rev-vdW-DF2 gives the band of the bend of OH bonded to Si (mixed with the Si-O stretch of OH bonded to Si; motion of the slab's own bonds; the 3rd highest in wavenumber of 3 such; one mode per cell) at the reacting site after the step O-H* + SiPh(OMe)3 → O-SiPh(OMe)2* + MeOH on α-cristobalite SiO2(101) with 4.9 single silanols per nm² (1.6 nm² cell) (remark: such values missed their lab check in r2SCAN+rVV10; the product may have lower forms) a harmonic wavenumber of 872 cm-1.